Simulation summary

PBEsol on r2SCAN geometries predicts that Zr hopping between interstitial positions in Ta4N5 (No. 87) (remark: not checked against measurements) has a migration barrier (in all three dimensions) of 5.80 eV and a solution energy at the highest saddle (against bulk Zr) of 4.80 eV.